formula; case; functional; remark; result
amorphous In-Zn mixed oxide with a molar In-to-Zn ratio of 5:1; O atom (bonded to 4 In at 2.16 to 2.39 Å), pristine, quenched model 4; r²SCAN with semicore states; "such values missed their lab check; a learned potential made the glass"; ¹⁷O quadrupolar coupling constant C_Q 2.68 MHz
C on Si's site with added H near the interface of pseudomorphic Si0.75Ge0.25 on Si(001); 3.4 Å on the silicon side of interface no. 1; HSE06; "one site in one model; shallow levels aren't counted"; "stable charge state at the VBM of Si0.75Ge0.25 0.00 e; stable defect charge state at EF = EC of Si0.75Ge0.25 -1 e"
amorphous In-Zn mixed oxide with a molar In-to-Zn ratio of 1:3; "O atom (bonded to 1 In and 3 Zn; 3.25 Å from the defect) at an O vacancy holding one H (charge +1; as H on metal; the missing O was bonded to 4 Zn; nearest metals Zn at 1.9 Å, Zn at 2.0 Å, Zn at 2.0 Å, Zn at 3.0 Å and Zn at 3.5 Å)"; r2SCAN; "not checked against measurements; a learned potential made the glass; without the cell's charged background, about 0.2 eV higher per unit of positive charge; with the core hole its sign may differ"; "initial-state O 1s core-level shift (CLS) from the mean O binding energy in the defect-free film 0.01 eV; initial-state contribution to the O 1s binding energy shift, referenced to the same atom with no defect present 0.07 eV"
the gas-phase dissociative ionization e⁻ + CrO2(NEtMe)2 → CrO2(NEtMe)⁺ (rearranged) + NEtMe + 2 e⁻; -; ωB97M-V//ωB97X-D3(BJ); "not checked against measurements; the double hybrid and the other functionals disagree; a ground state's spin is unsure; spin-contaminated"; Eth (thermochemical, 0 K) 10.71 eV